First-principles data

Calculations on Li$_{2}$BaMnV$_{2}$O$_{8}$ (space group P$\bar{3}$) with r2SCAN+U yield a bulk modulus B$_{0}$ of 84 GPa.

Calculations on PbSn$_{4}$Te$_{5}$ (space group I4/mmm) with r2SCAN+rVV10 yield a bulk modulus B$_{0}$ of 46 GPa.

With r2SCAN+rVV10, we obtain for BiSb2 (space group P-3m1) a bulk modulus B$_{0}$ of 38 GPa.

With DFT-r2SCAN, we obtain for MnPd4Al3 (space group R-3m) a bulk modulus B$_{0}$ of 161 GPa.